Within DFT (PBEsol), tin at the Σ5 (001) twist grain boundary in face-centered cubic rhodium (1 solute atom per 0.72 nm²) (remark: the same calculation in r2SCAN missed its lab check) is found to have a segregation energy at the most stable site, relative to a substitutional site in bulk Rh (negative = favorable segregation) of -0.61 eV.